DFT (r2SCAN) gives NaLaZr2O6 (space group Amm2, #38) (remark: doubtful) an electron effective mass m* of 0.83 m₀.

DFT (r2SCAN) gives SiSn (space group Pm-3m, #221) (remark: doubtful) a DOS near E_F (about ±0.2 eV) of 0.511 states/eV per atom.

DFT (PBEsol) predicts that Hg2SSe (space group P-4m2, #115) (-0.5% uniaxial strain along [001]) (remark: without LO-TO splitting) has a highest Γ-point phonon frequency of 226 1/cm.

DFT (PBEsol) gives GeRuSe4 (space group Cmmm, #65) a calculated energy gap of 0.00 eV.